Simulation summary

In the lab, Li2La2Ti3O10 (I4/mmm) shows a band gap of 3.64 eV (powder).
Q: What does GGA-PBE give for Ruddlesden–Popper Li2La2Ti3O10?
A: The computed minimum direct band gap is 2.272 eV.